Simulation summary

With r2SCAN+rVV10, we obtain for the reaction O-H* + O-Zr(OH)3* → (O)2Zr(OH)2* + H2O (condensation; following O-H* + ZrCl4 → O-ZrCl3* + HCl and then O-ZrCl3* + H2O → O-ZrCl2(OH)* + HCl and then O-ZrCl2(OH)* + H2O → O-ZrCl(OH)2* + HCl and then O-ZrCl(OH)2* + H2O → O-Zr(OH)3* + HCl; the grafted Zr is bonded to one O and one OH of the surface) on non-crystalline SiO2 bearing 4.1 surface OH groups per nm² (cell area 1.45 nm²) (remark: one patch of a glass that a learned potential made) a H-O distance at the transition state (a bond that the reaction forms) of 1.17 Å, a Zr-O distance at the transition state (a bond that the reaction forms) of 2.59 Å, a O-H distance at the transition state (a bond that the reaction breaks) of 1.25 Å, a Zr-O distance at the transition state (a bond that the reaction breaks) of 2.16 Å and a lower bound on the transition state's imaginary frequency of 544 cm-1.
Calculations on the reaction AlH3(N(CH3)3)* → AlH3* + N(CH3)3* on Al-terminated Al3Ta(110) precovered with 17.2 Al per nm² (supercell area of 1.4 nm²) with harmonic transition-state theory on r2SCAN+rVV10//rev-vdW-DF2 (remark: the same calculation in rev-vdW-DF2 missed its lab check on clean surfaces' barriers; may be too fast, as any rise to the separated fragments isn't counted) yield a log10 of the forward rate constant in s⁻¹ (200 °C) of 2.6, a log10 of the forward rate constant in s⁻¹ (300 °C) of 4.5, a log10 of the forward rate constant in s⁻¹ (400 °C) of 5.8 and a log10 of the reaction probability per collision from the gas (300 °C) of -4.6.
With HISS, we obtain for oxygen vacancy in amorphous InGaZnO4 (cooling rate 270 K/ps) (E_F at the CBM, referenced to ½O2) (remark: a learned potential made the glass; not checked against measurements) a standard deviation over samples of the formation energy at the most stable site (charge +2) of 0.27 eV.
With r2SCAN with half a core hole, we obtain for an O atom (neighbours Ga at 1.83 Å (which has 4 O), Ga at 1.91 Å (5 O), Zn at 1.91 Å (4 O); 1.79 Å from the defect) at an O vacancy (charge +2; the missing O was bonded to 1 In, 1 Ga and 1 Zn; nearest metals Zn at 1.7 Å, Ga at 1.9 Å, In at 2.3 Å, Ga at 3.5 Å and Ga at 3.8 Å) in amorphous InGaZnO_x (In/Ga/Zn molar ratio 2/3/1) (broadened by 1 eV, energy scale aligned to the experimental peak of ZnO) (remark: such values missed their lab check; a learned potential made the glass) an onset of the O K-edge absorption (where the cross-section reaches 0.25 Mb) of 532.40 eV, a centroid of the O K-edge absorption (over 528 to 548 eV) of 539.09 eV, a peak energy of the O K-edge absorption (1st of 3 peaks) of 535.9 eV, a peak energy of the O K-edge absorption (2nd of 3 peaks) of 538.0 eV and a peak energy of the O K-edge absorption (3rd of 3 peaks) of 540.6 eV.
With PBE0-D3(BJ)//ωB97X-D3(BJ), we obtain for the gas-phase ion-pair formation e⁻ + NbCl5(NCMe) → NbCl4(NCMe)⁺ + Cl⁻ + e⁻ (NCMe: acetonitrile) (remark: not checked against measurements) a thermochemical threshold energy at 0 K of 6.36 eV.
Calculations on a 2-atom Au cluster on monolayer MoTe2 (unreacted with the surface) with HSE06+D3(BJ)//r2SCAN+rVV10 (remark: the same calculation in r2SCAN+rVV10 missed its lab check) yield an energy of the heaped or upright form less the flat-lying form of 0.03 eV.
Calculations on the reaction Ge2H5* → GeH2* + GeH3* (decomposition of an adsorbed fragment; the group's GeH3 moves to a surface Si atom that is bonded to its site, and its Ge atom bonds to a surface Si atom that is bonded to its site) at neighbouring atoms of two dimers in one row (Si-Ge2H5 and Si-H) on otherwise unpassivated Si(001)-(2×1) (2.36 nm² supercell) with r2SCAN+rVV10 (remark: this method missed its lab check on barriers; a state with two lone dangling bonds may have a lower, spin-polarized form; other bonds change too; the reference surface relaxed to a lower form) yield an activation barrier of 0.76 eV.
Calculations on an isolated slab with 6 metal-atom layers built from bulk ferroelectric Pca21 HfO2 in the (100) orientation (polarization axis c, 1×2 in-plane supercell, no surface passivation, 2 Hf replaced by In plus 1 O vacancy per 51 Å², substitution one cation layer below the outermost) with one-shot HSE06 on r2SCAN+rVV10 orbitals and geometries (remark: the same calculation in r2SCAN+rVV10 missed its lab check; the doped film is only metastable with the dopants in the middle; includes a rearrangement of a face with the dopants in the middle) yield a segregation energy from the film's middle (negative if favorable) of -0.120 eV per In.
Calculations on a 6-atom Re cluster on a free monolayer of MoS2, with one top S in 16 missing (lowest form found, unreacted with the surface) with PBEsol (remark: the same calculation in r2SCAN+rVV10 missed its lab check; each separated part has a vacancy of its own; rests on an intact structure that is metastable against reacting with the surface) yield an energy to detach one atom as an isolated adatom of 2.04 eV, an energy to split into adsorbed clusters of 4 and 2 atoms of 2.17 eV and an energy to split into adsorbed clusters of 3 and 3 atoms of 4.10 eV.
Calculations on La on Hf's site next to P on Si's site in HfSiO4 [I41/amd] (charge -2, C1 symmetry, atom: the defect's P, with 3 O and 1 Si as neighbours) with PBEsol at r2SCAN's lattice yield a single-atom (Einstein) wavenumber (stiffest axis, with all other atoms held) of 724 cm-1.
Calculations on an ordered alloy with gallium at a site fraction x = 1/16 on the germanium sublattice of germanium [Fd-3m] (neutral Ge15Ga supercell, space group R3m, uniaxial tension along [111], all other stress components relaxed) with r²SCAN yield a transverse strain (along [1-10], at 15% tensile strain) of -1.7 %, a transverse strain (along [1-10], at 17.5% tensile strain) of -1.8 %, a transverse strain (along [1-10], at 18.6% tensile strain) of -1.9 %, a transverse strain (along [1-10], at 20% tensile strain) of -2.0 % and a transverse strain (along [1-10], at 22.5% tensile strain) of -2.3 %.
Calculations on the aqueous conversion of [Y(C2HO4)(H2O)6]²⁺ (square antiprismatic, singlet, ligand bound by 2 carboxyl O, protonated at carboxyl O) to [Y(C2HO4)(H2O)8]²⁺ (capped square antiprismatic, singlet, ligand bound by 1 carboxyl O, protonated at carboxyl O) (balanced by liquid water; ligand, in any protonation state: oxalate) with LC-ωPBE-D3(BJ)/SMD//B3LYP-D4 with no outer waters (remark: not checked against measurements) yield a standard Gibbs energy change at 25 °C of 35.2 kJ/mol.
With G0W0@ωB97X-D3(BJ)//ωB97X-D3(BJ), we obtain for gaseous CoCp(PF3) (name: (cyclopentadienyl)(trifluorophosphine)cobalt) (remark: not checked against measurements) a binding energy of occupied level 7 (counted from the highest, with levels of like energy grouped) of 9.1 eV, a binding energy of occupied level 8 (counted from the highest, with levels of like energy grouped) of 9.2 eV, a binding energy of occupied level 9 (counted from the highest, with levels of like energy grouped) of 9.5 eV, a binding energy of occupied level 10 (counted from the highest, with levels of like energy grouped) of 9.8 eV, a binding energy of occupied level 11 (counted from the highest, with levels of like energy grouped) of 10.4 eV and a binding energy of occupied level 12 (counted from the highest, with levels of like energy grouped) of 10.7 eV.
Calculations on substitutional Ti on the Y site in cubic yttrium sesquioxide (charge +2, spin 1/2, on the Y site with 6 O at a mean 2.28 Å, about C1 symmetry, nucleus: Ti with 5 O at 1.85 to 2.13 Å, part of the defect, 2.93 Å from the atom with the most spin) with PBEsol on HSE06 geometries (remark: not checked against measurements) yield a quadrupole coupling eQVzz/h of ⁴⁷Ti of 16.3 MHz.
Calculations on TS2, H3O⁺-mediated aqueous hydrolysis of Si-N in the cluster Si(OH)3-NHSiH3 (silicon nitride model) (no further explicit waters, etchant at 1 mol/L, associative path; at this point: Si-N breaks) with ωB97M-V/SMD//B3LYP-D4 yield a Si-N Wiberg bond order (bond to the leaving group) of 0.05, an intrinsic atomic orbital charge on the central Si of 1.99 e and an intrinsic atomic orbital charge on the leaving N of -1.02 e.
Calculations on the etch step (*Ge)(*Si)Si(OH)2 + H2O(g) + H2O(g) → (*Ge)Si(OH)3 + *SiH + H2O(g) (H2O breaking the Si-Si back bond, with a second H2O as the proton's relay; once the site has reacted with 1 H2O) on Si0.5Ge0.5(100)(2×1) with two H per dimer (one on each atom) (Si centre, initial d(Si–O) = 1.64, 1.65 Å, d(Si–Si) = 2.36 Å, d(Si–Ge) = 2.41 Å, breaking the bond initially 2.36 Å long, 1.22 nm² cell) with HSE06-D3(BJ)//r2SCAN+rVV10 with a ωB97M-V cluster correction (remark: not checked against measurements; one random arrangement of the alloy; other bonds change too) yield a reaction energy (from the separated reactants to the separated products) of -0.92 eV, a reaction energy (from the separated reactants to the adsorbed products, before desorption) of -2.36 eV and a desorption energy of the gaseous product of 1.44 eV.
Calculations on a Ga atom (bonded to 4 O; 3.44 Å from the defect) at interstitial H (charge +1; as a hydroxyl; nearest metals Ga at 2.4 Å, In at 2.5 Å, In at 2.5 Å, Zn at 2.7 Å and Ga at 2.9 Å) in amorphous InGaZnO_x (In/Ga/Zn molar ratio 1/3/2) with r²SCAN (remark: not checked against measurements; a learned potential made the glass; without the cell's charged background, about 0.2 eV higher per unit of positive charge; with the core hole its sign may differ) yield an initial-state Ga 1s binding-energy shift (relative to its element's mean in the defect-free film) of 0.30 eV and an initial-state Ga 1s binding-energy shift (relative to the same atom without the defect) of 0.09 eV.
Calculations on the transition state of the gas-phase ligand metathesis of AlH(CH3)2 with SiH(CH3)3 yielding AlH2(CH3) and Si(CH3)4 (on the singlet surface) with ωB97X-D3(BJ) yield a Si-C distance (forming bond) of 2.43 Å and a Si-C Mayer bond order (forming bond) of 0.40.
Calculations on substitutional Pd on the Hf site in ordered Hf0.5Zr0.5O2 [Cmmm] with HSE06 (remark: less sure for a partly filled d or f shell; the host's gap may be too narrow) yield a transition level above valence band (-2/-3) of 3.92 eV, a transition level below conduction band (-2/-3) of 1.43 eV, a transition level above valence band (-3/-4) of 4.58 eV and a transition level below conduction band (-3/-4) of 0.78 eV.
Calculations on a C atom (bonded to 3 H and N; one of 2 alike) of intact adsorbed HNMe2 on TiO2(001) (anatase, hydroxylated, terminal OH at 4.7 nm⁻²) (θ = 0.78 nm⁻²) with r2SCAN+rVV10 (remark: the real surface's full reconstruction is left out; at best metastable, as a reacted form is lower) yield a bond length C-H of 1.09 Å, a bond length C-N of 1.47 Å and a height above the adsorbate-free surface's top heavy atom of 1.3 Å.
Calculations on the recoil ejection of HfCl from the surface of aminated monoclinic HfO2(001), with 3.8 bridging NH2 and 3.8 bridging OH per nm², then modified (added HCl: 1.9 per nm²) (one trajectory at a recoil energy of 25.11 eV, collective outward-normal kick to HfCl including bridging ligands, 6 Hf-O and 1 Cl-Hf surface bonds, Hf 3.18 Å below the highest atom, 1.06 nm² cell, 0 K, departing species defined as the kicked atoms and any ligands hanging on them, excluding any that split off) with r2SCAN molecular dynamics (remark: may be off, as the trajectory didn't conserve energy well) yield a kinetic energy of the departing fragment along the normal (at 369.41 fs) of 1.05 eV, a kinetic energy of the departing fragment along the normal (at 423.79 fs) of 1.24 eV and a kinetic energy of the departing fragment along the normal (at 479.97 fs) of 0.80 eV.
With r2SCAN+rVV10, we obtain for the reaction AsH2* → AsH* + H* (decomposition of an adsorbed fragment; the group's H moves to a surface P atom that is three or more bonds from its site, and its As atom bonds to a surface P atom that is three or more bonds from its site) at two bonded surface atoms (Ga-AsH2 and P-H) on (110) face of GaP, otherwise bare (cell area 1.25 nm²) (remark: this method missed its lab check on barriers; the saddle may be that of another motion) an activation barrier of 1.49 eV and a reverse barrier of 0.03 eV.
As measured, BN (cubic, F-43m) has a defect level below the conduction band of 0.24 eV (single crystal, for Si, 298 to 873 K, donor, activation energy from resistance slope, resistance vs temperature). As measured, BN (zincblende, F-43m) has a defect level below the conduction band of 0.24 eV (for Si, donor). With HSE06, we obtain for substitutional Si on the B site in cubic boron nitride (total magnetic moment 0 μB for q = +1 and 1 μB for q = 0) (remark: one charge is never the lowest (negative U); depends on the cell's size) a transition level above valence band (+1/0) of 5.76 eV and a transition level below conduction band (+1/0) of 0.03 eV.
Calculations on Sb_3/TiC(100) (clean surface) (most stable configuration found, no reaction with the surface) with PBEsol (remark: the same calculation in r2SCAN+rVV10 missed its lab check) yield a binding energy per atom against isolated adatoms (positive if bound) of 0.50 eV, an energy to detach one atom as an isolated adatom of 0.48 eV and a binding energy per atom against free atoms (positive if bound) of 3.54 eV.
With r²SCAN, we obtain for Si on La's site next to Sr on La's site in hexagonal La2O3 [P-3m1] (charge -2) (remark: such values missed their lab check) an initial-state O 1s binding-energy shift from the perfect crystal (one atom 1.2 Å from the defect's centre) of 0.21 eV, an initial-state O 1s binding-energy shift from the perfect crystal (one atom 2.5 Å from the defect's centre) of -0.63 eV, an initial-state O 1s binding-energy shift from the perfect crystal (one atom 3.0 Å from the defect's centre, the lower in value of 2 sorts there) of -0.19 eV, an initial-state O 1s binding-energy shift from the perfect crystal (one atom 3.0 Å from the defect's centre, the higher in value of 2 sorts there) of 0.52 eV, an initial-state O 1s binding-energy shift from the perfect crystal (one atom 3.3 Å from the defect's centre) of -0.28 eV and an initial-state O 1s binding-energy shift from the perfect crystal (one atom 3.5 Å from the defect's centre) of 0.28 eV.
Calculations on the reaction CH3CH(CH3)OH* → CH3CH(CH3)O* + H* on Mo(110) precovered with 10.7 CO per nm² (1.12 nm² cell) with harmonic transition-state theory on rev-vdW-DF2 (remark: this method missed its lab check on clean surfaces' barriers; may be too fast, as any rise to the separated fragments isn't counted) yield a log10 of the forward rate constant in s⁻¹ (200 °C) of 2.9, a log10 of the forward rate constant in s⁻¹ (300 °C) of 4.2, a log10 of the forward rate constant in s⁻¹ (400 °C) of 5.1 and a log10 of the reaction probability per collision from the gas (300 °C, if the layer doesn't block it) of -9.7.
With rev-vdW-DF2, we obtain for atomic N on TaSi2(10-12), Si termination, precovered by 7.9 Si per nm² (supercell area of 1.53 nm²) (remark: the surface itself rearranges) a shortest bond from adsorbate N to surface Si of 1.73 Å and a shortest bond from adsorbate N to surface Ta of 2.12 Å.
Calculations on a B–H defect pair (B_{Ga}–H_{i}) in zinc-blende gallium monoarsenide [F-43m] (charge 0, spin 1/2, about C3v symmetry, nucleus: As with 1 H at 2.02 Å and 3 Ga at 2.42 to 2.43 Å, with the most spin) with PBEsol on HSE06 geometries (remark: the isotropic part lacks core polarization; in a test radical the isotropic part was over 25% off the all-electron value) yield an isotropic ⁷⁵As hyperfine coupling a of 184 MHz and an axial ⁷⁵As hyperfine coupling b (A∥ = a + 2b) of 175 MHz.
Calculations on the etch step (*NH)(*O)SiF2 + HCl(g) → (*NH)SiClF2 + *OH (HCl breaking the Si-O back bond; once the site has reacted with 1 HF) on amorphous Si2N2O with 1.7 NH2, 3.4 OH and 3.4 NH per nm² (at the Si that starts bonded to F at 1.58, F at 1.60, O at 1.62 and N at 1.68 Å, whose 1.62 Å bond breaks, 1.18 nm² cell) with r2SCAN+rVV10 (remark: its edge-sharing tetrahedra may be unusually reactive; one patch of a glass that a learned potential made; one site of one small amorphous model; the surface is metastable, as it has a lower form) yield a length of the new Si-Cl bond in the product of 2.17 Å and a length of the new O-H bond in the product of 0.99 Å.
With B2GP-PLYP-D3(BJ)//ωB97X-D3(BJ), we obtain for the gas-phase dissociative electron attachment e⁻ + ScCl3(PMe3) → ScCl2(PMe3) + Cl⁻ (remark: not checked against measurements) a thermochemical threshold energy at 0 K of 2.07 eV.
Calculations on substitutional Ag on the In site in c-diindium trioxide (energetically preferred configuration in each charge state) with HSE06 (remark: not checked against measurements) yield a change in formation energy at a hydrostatic volume change of -1.5% (charge 0) of 14 meV, a change in formation energy at a hydrostatic volume change of +1.5% (charge 0) of -18 meV, a change in formation energy at -2% biaxial strain in the (001) plane in the most favourable orientation (charge 0) of -21 meV, a change in formation energy at +2% biaxial strain in the (001) plane in the most favourable orientation (charge 0) of -95 meV, a change in formation energy at -1% strain under uniaxial stress along [110] in the most favourable orientation (charge 0) of -65 meV and a change in formation energy at +1% strain under uniaxial stress along [110] in the most favourable orientation (charge 0) of -62 meV.
With B3LYP-D4/C-PCM, we obtain for the second transition state in the aqueous cleavage of the Ge-Ge bond of Ge(GeH3)(OH)2-GeH3 (a cluster model of germanium) by OH⁻ (6 further explicit waters, etchant at 1 mol/L, associative path; at this point: Ge-Ge breaks) a Ge-Ge distance (bond to the leaving group) of 3.245 Å and a magnitude of the imaginary frequency of 65 cm-1.